At the PET-OMAD-S (machine-learned potential) level, Cu₃Ga (space group Pm3̄m) shows a cell volume per atom of 12 Å³/atom.
At the r2SCAN meta-GGA level, In₂CdTe₂Se₂ (space group C2) shows a lowest zone-center optical phonon frequency (negative if imaginary) of 48.23 1/cm.
At the MACE-MPA-0 (machine-learned potential) level, GaCu₂Y₂ (space group Cmmm) shows a lowest zone-center optical phonon frequency (negative if imaginary) of 86.80 1/cm.
According to PET-OMat-S (machine-learned potential), Mn₂NbTi (space group P4/mmm) has a lowest zone-center optical phonon frequency (negative if imaginary) of 131.8 1/cm.
According to r2SCANh, AlNa₂H₅ (space group P4/mmm) has a calculated Eg^dir of 3.356 eV.
At the HSE06 hybrid DFT level, Al₆Zn₂Au (space group P6̄2m) shows a near-Fermi-level density of states (DOS, window half-width ≈ 0.2 eV) of 0.234 states/eV per atom.
According to DD-RSH-CAM+SOC, Ba2GaNbO6 (space group I4/mmm) (on the lattice of Sr2GaNbO6) has a calculated Eg^dir of 6.231 eV.
At the r2SCAN+D3(BJ) level, TiSn₂S₂Se₄ (space group P3̄m1) shows a calculated Eg^dir of 0.360 eV.
At the GGA-PBEsol level, AlNaTe₂ (space group P3̄m1) (remark: doubtful) shows an ε∞ (isotropic average) of 9.207 and a long-wavelength index of refraction (isotropic average) of 3.034.
At the DFT-LDA level, SnAg₅ (space group R32) (remark: without LO-TO splitting) shows a highest Γ-point phonon frequency of 186 1/cm.
According to r2SCAN meta-GGA, Bi₂Cd₄O (space group I4/mmm) has a cell volume per atom of 24 Å³/atom.
According to PBEsol+D3, ZnMgSeTe (space group R3m) (remark: doubtful: it includes the strain energy of another functional's geometry) has a ΔHf of -0.8 eV atom⁻¹.